Simulation summary

compound & space group & case & functional & remark & transverse orbital magnetoresistance Δρ/ρ (averaged over three axes, with field times mean free path at 100 T nm) [%] & transverse orbital magnetoresistance Δρ/ρ (averaged over three axes, with field times mean free path at 1000 T nm) [%] & longitudinal orbital magnetoresistance Δρ/ρ (averaged over three axes, with field times mean free path at 100 T nm) [%] & longitudinal orbital magnetoresistance Δρ/ρ (averaged over three axes, with field times mean free path at 1000 T nm) [%] \\
\hline
LuPt2B & P6222 & r2SCAN structure & r²SCAN + SOC + Boltzmann transport with a constant mean free path & not checked against measurements & 2.9 & 110 & 0.94 & 18 \\
NaGe$_6$As$_6$ & No. 12 & r²SCAN geometry, b < c < a setting & LAK + Boltzmann transport with a constant mean free path & not checked against measurements & 2.1 & 60 & 1.0 & 22 \\
NbGa3 & I4/mmm & r2SCAN structure & LAK + Boltzmann transport with a constant mean free path & not checked against measurements & 3.5 & 84 & 0.83 & 7.4 \\
ScNiGa$_2$ & No. 63 & r²SCAN geometry, a < c < b setting & PBEsol + Boltzmann transport with a constant mean free path & not checked against measurements & 1.1 & 25 & 0.35 & 8.5 \\
Li$_4$Ba$_3$Bi$_4$ & No. 71 & r2SCAN-optimized geometry with lattice parameters a < b < c & LAK + Boltzmann transport with a constant mean free path & not checked against measurements; without dispersion, so weakly bound layers or chains may lie too far apart & 5.2 & 160 & 1.4 & 12 \\
Zr2Ni2Sn & P42/mnm & r2SCAN structure & LAK + Boltzmann transport with a constant mean free path & not checked against measurements & 3.1 & 86 & 1.1 & 18 \\
BaSn$_3$ & No. 194 & crystal structure from r2SCAN & PBEsol + Boltzmann transport with a constant mean free path & not checked against measurements & 3.4 & 66 & 1.8 & 26 \\
rocksalt palladium monohydride & - & crystal structure from r2SCAN & PBEsol + Boltzmann transport with a constant mean free path & not checked against measurements; the lattice has imaginary phonons at 295 K in one or more functionals & 0.041 & 3.1 & 0.095 & 8.4 \\
L12 PdCu3 & Pm-3m & r2SCAN structure & r²SCAN + SOC + Boltzmann transport with a constant mean free path & not checked against measurements & 1.1 & 17 & 0.21 & 4.1 \\
LaRhIn$_5$ & No. 123 & crystal structure from r2SCAN & r²SCAN + SOC + Boltzmann transport with a constant mean free path & not checked against measurements & 2.3 & 44 & 0.71 & 11 \\
Lu$_2$Pd$_2$Pb & No. 127 & crystal structure from r2SCAN & r²SCAN + SOC + Boltzmann transport with a constant mean free path & not checked against measurements & 1.7 & 42 & 0.52 & 9.1 \\
RbHg$_2$ & No. 74 & r2SCAN-optimized geometry with lattice parameters a < b < c & LAK + Boltzmann transport with a constant mean free path & not checked against measurements & 2.1 & 42 & 2.0 & 29 \\
LuCuSn & No. 194 & crystal structure from r2SCAN & r²SCAN + SOC + Boltzmann transport with a constant mean free path & not checked against measurements & 0.91 & 42 & 0.21 & 6.5 \\
Bi2Nb3S6 & P63/mcm & r2SCAN structure & r²SCAN + Boltzmann transport with a constant mean free path & not checked against measurements & 0.99 & 25 & 0.14 & 2.2 \\
Ca2Pd2In & C2/c & r2SCAN structure, axes b < c < a & PBEsol + Boltzmann transport with a constant mean free path & not checked against measurements & 3.3 & 58 & 1.8 & 31 \\
LiPd2Tl & I4/mmm & r2SCAN structure & PBEsol + Boltzmann transport with a constant mean free path & not checked against measurements & 0.60 & 21 & 0.32 & 9.0 \\
Sr$_4$Bi$_3$ & No. 220 & crystal structure from r2SCAN & LAK + Boltzmann transport with a constant mean free path & not checked against measurements; without dispersion, so weakly bound layers or chains may lie too far apart & 0.74 & 13 & 0.72 & 7.5 \\
Nb$_3$Ga$_2$ & No. 127 & crystal structure from r2SCAN & LAK + Boltzmann transport with a constant mean free path & not checked against measurements & 1.5 & 38 & 0.47 & 7.2 \\
Cu$_5$Sn$_2$S$_7$ & No. 5 & r²SCAN geometry, b < c < a setting & r²SCAN + SOC + Boltzmann transport with a constant mean free path & not checked against measurements & 1.4 & 38 & 0.84 & 21 \\
1T-hafnium(IV) telluride & No. 164 & crystal structure from r2SCAN & PBEsol + Boltzmann transport with a constant mean free path & not checked against measurements; without dispersion, so weakly bound layers or chains may lie too far apart; it has a gap, or nearly one, in some functional, so may be no metal; the lattice has imaginary phonons at 295 K in one or more functionals & 2.0 & 88 & 0.78 & 16 \\
AuAl & No. 11 & r2SCAN-relaxed structure, b < a < c & PBEsol + Boltzmann transport with a constant mean free path & not checked against measurements & 2.2 & 46 & 0.76 & 15 \\
LaCuSb2 & P4/nmm & r2SCAN structure & PBEsol + Boltzmann transport with a constant mean free path & not checked against measurements; without dispersion, so weakly bound layers or chains may lie too far apart & 2.4 & 68 & 1.4 & 27 \\
TaPd & P4/nmm & r2SCAN structure & HSE06 + Boltzmann transport with a constant mean free path & not checked against measurements & 0.59 & 23 & 0.21 & 9.1 \\
CaNiGe$_2$ & No. 63 & r²SCAN meta-GGA geometry, axes labelled b, a, c from longest to shortest & PBEsol + Boltzmann transport with a constant mean free path & not checked against measurements & 2.2 & 49 & 1.1 & 17 \\
LuPtAl & No. 62 & r2SCAN-relaxed structure, b < a < c & HSE06 + Boltzmann transport with a constant mean free path & not checked against measurements & 1.9 & 40 & 0.61 & 9.1 \\
HfWSi & No. 62 & r2SCAN-relaxed structure, b < a < c & r²SCAN + Boltzmann transport with a constant mean free path & not checked against measurements & 3.2 & 80 & 1.4 & 28 \\
beta′-AgZn & - & crystal structure from r2SCAN & PBEsol + Boltzmann transport with a constant mean free path & not checked against measurements & 0.62 & 16 & 0.16 & 6.2 \\
BaNi$_2$Ge$_2$ & No. 139 & crystal structure from r2SCAN & LAK + Boltzmann transport with a constant mean free path & not checked against measurements & 0.95 & 25 & 0.37 & 5.9 \\
BaGaGe & No. 194 & crystal structure from r2SCAN & r²SCAN + SOC + Boltzmann transport with a constant mean free path & not checked against measurements & 3.4 & 78 & 0.16 & 2.9 \\
Zr$_5$Pb$_3$Te & No. 193 & crystal structure from r2SCAN & LAK + Boltzmann transport with a constant mean free path & not checked against measurements & 3.7 & 130 & 1.7 & 41 \\
Li$_4$RhH$_5$ & No. 139 & crystal structure from r2SCAN & r²SCAN + SOC + Boltzmann transport with a constant mean free path & not checked against measurements & 0.41 & 18 & 0.15 & 4.8 \\
La$_2$Rh$_7$ & No. 166 & crystal structure from r2SCAN & LAK + Boltzmann transport with a constant mean free path & not checked against measurements & 5.9 & 87 & 3.1 & 34 \\